DFT results

Q: What does PBEsol ΔSCF on r²SCAN+rVV10 geometries give for a surface Ga atom (bonded to 5 O; 4.4 Å below the adsorbate-free surface's top heavy atom) beside reacted GaCl3 (split into Cl2Ga (on O) and Cl (on Zn)) on a-InGaZnO4 with OH coverage of 6.9 nm⁻² (coverage 0.86 per nm²) (remark: its lab check passed, but had no case like this; one small patch, and a learned potential made the glass; the surface is metastable, as it has a lower form; its calibration, in a metal, may not carry over; other products may be lower)?
A: The Ga 2p3/2 core-electron binding energy (CEBE) from the adsorbate-free substrate's vacuum level on a scale anchored to one measured line is 1121.68 eV.